Calculated properties

According to rev-vdW-DF2, the reaction Ir(hfac)(CO)2(g) + 1/4 B2H6(g) → Ir(s) + 1/2 BH2OC(CF3)(CHC(CF3)(O))(g) + 1/2 Hhfac(g) + 2 CO(g) (Hhfac: hexafluoroacetylacetone (enol), hfac: hexafluoroacetylacetonate) (remark: this method missed its lab check, putting depositions too far uphill) has an electronic reaction energy of 0.81 eV, a reaction free energy with each gas at 1 bar (200 °C) of -0.54 eV, a reaction free energy with each gas at 1 bar (300 °C) of -0.80 eV and a reaction free energy with each gas at 1 bar (400 °C) of -1.06 eV.

According to optB88-vdW//rev-vdW-DF2, the reaction CoCp(CO)2(g) + 6 H2O2(g) → Co(s) + 7 CO2(g) + 17/2 H2(g) (remark: this method missed its lab check, putting depositions too far uphill) has an electronic reaction energy of -16.83 eV, a reaction free energy with each gas at 1 bar (200 °C) of -22.97 eV, a reaction free energy with each gas at 1 bar (300 °C) of -23.93 eV and a reaction free energy with each gas at 1 bar (400 °C) of -24.89 eV.